{"formula": "Ti6TaMoGe4", "sg": "C2/m, no. 12", "xc": "HSE12s+SOC", "mean atomic volume [Å³ per atom]": 15.6}
{"formula": "Ti3CuZn2", "sg": "P4mm, no. 99", "xc": "GGA-PBEsol", "mean atomic volume [Å³ per atom]": 14.6}